Calculated properties

## YB4 (P4/mbm), (101) surface, 3.5 Å film
HSE12s results
density of states within about 0.2 eV of the Fermi level: 0.328 states/eV per atom

## Ti₂Ru₃RhAl₂ (Pmm2), neutral titanium antisite on the ruthenium site (next to 2 Al and 6 Ti), 32-atom cell, from the pure elements
hybrid DFT (HSE06) results
remark: doubtful: it includes the strain energy of another functional's geometry
formation energy: 2.25 eV

## Zr₃RuFe₂ (P4/mmm)
PET-OMat-S (machine-learned potential) results
volume: 16.5 Å³/atom

## AgZnAsO4 (I-4)
DFT (LDA) results
remark: doubtful: it relaxed to a cell whose proportions differ from the given one's by over 8%
volume: 13.3 Å³/atom

## Zr₂ZnO (Cmcm)
DFT (r2SCAN) results
elastic Debye temperature: 429.3 K

## ordered ZnS₀.₅Te₀.₅ (R3m), (11-20) surface, 4.0 Å film
DFT (r2SCAN) results
surface energy: 0.23 J/m2

## La₂Pd₂Bi (P4/mbm), neutral bismuth antisite on the lanthanum site, 30-atom cell
DFT (LDA) results
density of states within about 0.4 eV of the Fermi level: 0.599 states/eV per atom

## Ba₂Ag₂S₂Se (C2/m), (001) surface, 11.9 Å film
hybrid DFT (HSE06) results
surface energy: 0.27 J/m2